{"compound": "first intermediate in the aqueous cleavage of the Si-Sb bond of SiF3-SbH2 (a cluster model of antimony-doped silicon) by F⁻", "system": "3 further explicit waters, etchant at 1 mol/L, associative path; at this point: adduct", "method": "B3LYP-D4/C-PCM", "Si–Sb_LG distance (LG: leaving group) [Å]": 2.598}
{"compound": "third transition state in the aqueous cleavage of the Si-Sb bond of Si(OH)3-SbH2 (a cluster model of antimony-doped silicon) by HF2⁻", "system": "3 further explicit waters, etchant at 1 mol/L, associative path; at this point: H transfer", "method": "B3LYP-D4/C-PCM", "Si–Sb_LG distance (LG: leaving group) [Å]": 4.425, "imaginary frequency magnitude [cm^-1]": 1297}